With r2SCAN meta-GGA, we obtain for CsLiTe (Pnma, orthorhombic) a crystallographic density Dx of 3.678 g/cm³, a ⟨dNN⟩ of 3.037 angstrom, a length of lattice vector a of 8.945 angstrom, a b lattice parameter of 4.874 angstrom, a cell length c of 11.08 angstrom and a ⟨d⟩ from the Cs site to its 16 NNs of 4.324 angstrom.
With r2SCAN meta-GGA, we obtain for AgRhTe2 (R-3m, rhombohedral) (remark: without LO-TO splitting) a highest Γ-point phonon frequency of 226 1/cm.
With r2SCAN meta-GGA, we obtain for Nb10SnPb (C2/m, monoclinic) (-2.25% [100] uniaxial strain, lateral dimensions fixed) (remark: without LO-TO splitting) a highest Γ-point phonon frequency of 258 1/cm.
With r2SCAN meta-GGA, we obtain for ScCu4Ga (F-43m, cubic) a crystallographic density Dx of 7.522 g/cm³, a ⟨dNN⟩ of 2.570 angstrom, a length of lattice vector a of 6.880 angstrom and a ⟨d⟩ from the Ga site to its 16 NNs of 2.884 angstrom.
With HSE06 hybrid DFT, we obtain for Y2PdAuAl4 (Amm2, orthorhombic) (remark: doubtful: it includes the strain energy of another functional's geometry) an E_form of -0.9 eV/atom.
With SG4, we obtain for Nb2TiMo (C2/m, monoclinic) a mean atomic volume of 17 Å³/atom.
With PET-MAD-S 1.6 (machine-learned potential), we obtain for LaPd2B2C (I4/mmm, tetragonal) an E_form of -0.6 eV/atom.
With vdW-DF2, we obtain for YHSe2 (P21/m, monoclinic) an E_form of -1.2 eV/atom.
Calculations on CuAl7 (P4/mmm, tetragonal) with r2SCAN meta-GGA (remark: doubtful) yield an electronic DOS in a window of about ±0.2 eV centered on the Fermi energy of 0.335 states/eV per atom.
With TM, we obtain for AlB3Sb4 (R3m, rhombohedral) an electronic DOS in a window of about ±0.2 eV centered on the Fermi energy of 0.115 states/eV per atom.
With SG4, we obtain for Ba2NI (R-3m, rhombohedral) (remark: without LO-TO splitting) a highest Γ-point phonon frequency of 330 1/cm.
With DFT (PBEsol), we obtain for BaSnHgO2Cl2 (Cm) (remark: doubtful) a mean atomic volume of 22 Å³/atom.
With r2SCAN meta-GGA, we obtain for ordered TaZr0.5Ti0.5N2 (P3m1, trigonal) a crystallographic density Dx of 10.85 g/cm³, a ⟨dNN⟩ of 2.174 angstrom, a length of lattice vector a of 3.002 angstrom, a cell length c of 10.93 angstrom and a ⟨d⟩ from the Ta site to its 6 NNs of 2.202 angstrom.
With r2SCAN+D3(BJ)-ATM, we obtain for Be2CdZnSe4 (P3m1) an E_form of -0.8 eV/atom.
Calculations on TlSiS3 (P-31m, trigonal) (under biaxial strain of +1.5% in the (0001) plane) with HSE06+D3(BJ) yield a theoretical min. direct gap of 1.698 eV, a strain energy Es of 4.325 meV atom⁻¹ and an average in-plane stress (tensile positive) of 2.114 GPa.
Calculations on Sc4HfTiIr6 (C2/m) with HSE06 hybrid DFT yield a mean atomic volume of 16 Å³/atom.